Computed values

PBE predicts that Sr2HfSnO6 (Fm-3m) (under 4 GPa) has a cell length a of 8.184 Å, a theoretical density of 6.887 g/cm^3, an average nearest-neighbour interatomic distance of 2.213 Å, a shortest Sn nearest-neighbour distance of 2.041 Å, a longest Sn bond length in the first coordination shell of 2.041 Å and a relative change in volume ΔV/V_0 of -2.456 %.